| Crystal | Case | Method | Remark | Core-level N 1s binding-energy shift (relative to N bonded to 2 C and Ga in gaseous Ga(NMe2)3) [eV] |
|---|---|---|---|---|
| α-cristobalite SiO2(101) with 4.9 single silanols per nm² | N atom (in C6H19GaN3; bonded to 2 C and Ga; accepting an H bond from O) of reacted Ga(NMe2)3 (turned into C6H19GaN3 (with H from the slab, on O)), coverage 0.61 per nm² | PBEsol ΔSCF on r²SCAN+rVV10 geometries | not checked against measurements; other products may be lower | 0.81 |